DFT results

[r²SCAN] Be2Ru (space group P63/mmc): mean atomic volume = 9.5 Å^3/atom
[GGA-PBEsol] Sc3RhPd2Ga3 (space group P-62m), (10-10) surface, 6.3 Å film: workfunction = 3.77 eV
[r²SCAN] BaPdSn (space group P213), neutral Pd vacancy, 24-atom cell: electronic DOS in a window of about ±0.4 eV centered on the Fermi energy = 0.402 states/eV per atom
[GGA-PBEsol] As2CdO7Zn (space group P1, No. 1): average electron effective mass = 0.27 mₑ
[r²SCAN] MnN3Ra (space group Cmcm, No. 63), neutral V_Mn defect, 30-atom cell, chemical potentials of the pure elements (remark: doubtful: it includes the strain energy of another functional's geometry): formation energy = 2.20 eV
[r²SCAN+rVV10] ScSiTi (space group P4/nmm, No. 129), (001) surface plane, film thickness 7.2 Å (remark: doubtful: it includes the strain energy of another functional's geometry): surface energy σ = 1.21 J m⁻²
[r²SCAN] Ca2Zn3InGa4 (space group P-4m2): unit cell dimension a = 4.231 Å, lattice parameter c = 11.10 Å
[DFT-LDA] Al2AsGaN2 (space group P3m1, No. 156), Hg_Al defect (site 3 of 4), 1/16 substitution: electronic DOS in a window of about ±0.4 eV centered on the Fermi energy = 0.086 states/eV per atom
[HISS] AlCV2, slab cut parallel to the (11-20) plane, thickness ≈ 7 Å, indices referred to the ordered cell, Si substituted for the outermost Al: electronic DOS in a window of about ±0.2 eV centered on the Fermi energy = 0.287 states/eV per atom
[GGA-PBEsol] Fe5Co6In (space group C2/m): electronic DOS in a window of about ±0.4 eV centered on the Fermi energy = 0.816 states/eV per atom, near-E_F spin polarization = -57.95 %, maximum local spin moment = 2.810 Bohr magnetons
[HISS+SOC] Ba4Bi2S (space group C2/m, No. 12), (001) surface plane, film thickness 8.4 Å: calculated smallest direct gap = 0.963 eV
[GGA-PBEsol] Al3As5Ga3P (space group Pmm2, No. 25), neutral Ga_As defect (next to 4 Al), 24 atoms/cell (remark: doubtful: the moment doesn't fit the electron count, so bands are partly filled on this k-mesh): total spin moment per cell = 0.698 Bohr magnetons, maximum local spin moment = 0.108 Bohr magnetons
[r²SCAN] Al8As7Cd2PS2 (space group Pm, No. 6): ρ = 3.828 g cm⁻³, average nearest-neighbor distance = 2.416 Å, unit cell dimension a = 6.946 Å, b lattice parameter = 4.013 Å, lattice parameter c = 16.66 Å, cell angle beta (conventional cell) = 97.96 deg
[r²SCAN] Ge2Lu2O7 (space group C2/m, No. 12), neutral V_O defect (site 2 of 3), 33-atom cell, chemical potentials of the pure elements: formation energy = 4.50 eV
[r²SCAN] BiLa2Te2Y (space group C2, No. 5): ρ = 6.869 g cm⁻³, average nearest-neighbor distance = 3.185 Å, average distance between Y and its 6 nearest neighbours = 3.168 Å, average distance between La and its 6 nearest neighbours = 3.252 Å
[HSE12s] AsBa3 (space group R-3m, No. 166): electronic DOS in a window of about ±0.2 eV centered on the Fermi energy = 0.898 states/eV per atom, mean Fermi velocity ⟨v_F⟩ = 2.385 10⁵ m/s
[r²SCAN+D3(BJ)] Bi2CN17 (space group P1, No. 1), large pair separation: unit cell dimension a = 7.531 Å, b lattice parameter = 8.790 Å, lattice parameter c = 10.05 Å, minimum C–C separation = 2.937 Å
[GGA-PBEsol] Nb3B2 (space group P4/mbm), Mn substituting for Nb (12-fold site), 8.33% Mn: electronic DOS in a window of about ±0.4 eV centered on the Fermi energy = 0.360 states/eV per atom
[r²SCAN] F5InTi (space group Imm2, No. 44), (010) surface plane, film thickness 13.4 Å (remark: doubtful: it includes the strain energy of another functional's geometry): surface energy σ = 0.09 J m⁻²
[rev-vdW-DF2] 1T-SSeTi: formation energy = -1.32 eV/atom
[PET-OMat-S (machine-learned potential)] AlNV2 (space group R-3m, No. 166): formation energy = -0.76 eV/atom
[GGA-PBEsol] I5In4Tl (space group Immm, No. 71), neutral V_In defect (site 2 of 2), 30-atom cell, chemical potentials of the pure elements: formation energy = 0.43 eV
[sX-LDA] MgPbSe2 (space group R3m, No. 160): calculated smallest direct gap = 1.721 eV
[PBEsol+DMFT] BaGa3Ni (space group I4mm, No. 107), (100) surface plane, film thickness 4.4 Å: maximum long-time d-shell magnetic moment in the paramagnetic phase = 0.086 Bohr magnetons, maximum equal-time d-shell moment = 0.968 Bohr magnetons, mass enhancement m*/m = 1.090